{"formula": "K3Sb7O9S3", "sg": "P6_3", "experiment": "optical gap 2.25 eV (cetineite, single crystal, 298 K, photoconductivity onset)", "xc": "HSE06", "computed band gap [eV]": 2.54}
{"formula": "Na4MgGa10Ge(N3)4N12", "sg": "Cmc2_1", "xc": "HSE06", "computed band gap [eV]": 3.09}